BaNbO6SrTi [F-43m] by AM05 → formation energy per atom -3.2 eV atom⁻¹